DFT results

crystal; space group; theory; CBM effective mass [m0]
B2O3; R-3c; rev-vdW-DF2; 0.68
monoclinic In2N5Sc3; C2/m; DFT-r2SCAN; 0.52